DFT results

- SrCu2O3 (Pmmn), (100) surface, 4.0 Å film: GGA-PBE CBM depth below vacuum 4.45 eV
- trigonal ScCuTe<sub>2</sub> (P3m1), (11-20) slab, 6.4 Å thick layer: r²SCAN CBM depth below vacuum 4.31 eV
- rhombohedral GeTiO<sub>3</sub> (R-3), ultrathin sheet, 1 layer thick: LDA CBM depth below vacuum 4.02 eV
- anatase hafnium dioxide, (110) slab, 5.7 Å thick layer: LDA CBM depth below vacuum 3.41 eV; vs experiment: HfO2 (phase not stated): electron affinity 2.7 eV
- hexagonal HfSe<sub>2</sub> (hafnium(IV) selenide) (P6<sub>3</sub>/mmc), ultrathin sheet, 2 layers thick: PBE+D3(BJ) CBM depth below vacuum 5.56 eV
- hexagonal ordered In<sub>0.5</sub>Ga<sub>0.5</sub>Te (P6<sub>3</sub>mc), ultrathin sheet, 2 layers thick: r2SCAN+rVV10 (remark: doubtful) CBM depth below vacuum 3.98 eV
- Pb<sub>2</sub>Sn<sub>2</sub>SO<sub>3</sub>, ultrathin sheet: GGA-PBEsol CBM depth below vacuum 2.63 eV
- CdSbS2Br (C2/m), (010) surface, 3.9 Å film: WC CBM depth below vacuum 3.77 eV
- monoclinic AuAlC<sub>2</sub>N<sub>4</sub> (C2/m), (010) slab, 7.9 Å thick layer: HSE CBM depth below vacuum 2.78 eV
- rhombohedral PbSnSTe (R3m), (11-20) slab, 4.4 Å thick layer: PBE0@PBE CBM depth below vacuum 3.01 eV
- AlBP<sub>2</sub>, Si substituting for Al in a sheet, substitution level 1/8: GGA-PBE CBM depth below vacuum 3.64 eV
- chalcopyrite-type zinc silicon diphosphide, (110) slab, 9.5 Å thick layer: HSE06@PBE CBM depth below vacuum 4.36 eV
- rhombohedral ordered AlP<sub>0.25</sub>As<sub>0.25</sub>Sb<sub>0.5</sub> (R3m), (11-20) slab, 8.4 Å thick layer: GGA-PBE CBM depth below vacuum 4.17 eV
- PNbS4 (I-4), (100) surface, 5.6 Å film: GGA-PBE (remark: doubtful: the cells may differ in a second way, such as a distortion that only some of them made, so their differences needn't come from the stated change) CBM depth below vacuum 4.72 eV
- BiSbSeTe<sub>2</sub>, ultrathin sheet: GGA-PBE CBM depth below vacuum 4.50 eV
- orthorhombic YSc<sub>2</sub>N<sub>3</sub> (Cmcm), (001) slab, 4.7 Å thick layer: B3LYP CBM depth below vacuum 1.58 eV
- zinc-blende gallium(III) nitride (F-43m), (110) slab, 6.4 Å thick layer: WC CBM depth below vacuum 4.29 eV; vs experiment: GaN (P63mc): electron affinity 4.1 eV
- PtPdSe4 (P21/c), (010) surface, 5.9 Å film: GGA-PBE CBM depth below vacuum 4.22 eV
- monoclinic ZrSn<sub>2</sub>Se<sub>6</sub> (C2/m), ultrathin sheet, 1 layer thick: GGA-PBE CBM depth below vacuum 5.50 eV
- 4H-tin(IV) sulfide (P6<sub>3</sub>mc), ultrathin sheet, 2 layers thick: PBEsol+D3(BJ) (remark: doubtful) CBM depth below vacuum 5.39 eV; vs experiment: SnS2 (P-3m1): electron affinity 4.16 eV (single crystal, 300 K, slight surface contamination, possible band bending, XPS and IPES)
- KO<sub>3</sub>Cl, film with its surfaces parallel to the (010) planes, ~11 Å thick, outermost O replaced by S: LDA CBM depth below vacuum 3.00 eV
- tetragonal ZrO<sub>2</sub> (zirconium oxide) (P4<sub>2</sub>/nmc), (100) slab, 9.0 Å thick layer: LDA CBM depth below vacuum 2.49 eV; vs experiment: ZrO2 (phase not stated): electron affinity 2.5 eV
- Ga<sub>3</sub>Te<sub>2</sub>Se, ultrathin sheet: revPBE (remark: doubtful) CBM depth below vacuum 3.66 eV
- orthorhombic ordered Cd<sub>0.5</sub>Zn<sub>0.5</sub>F<sub>2</sub> (Cmmm), (010) slab, 14.0 Å thick layer: RPBE CBM depth below vacuum 5.00 eV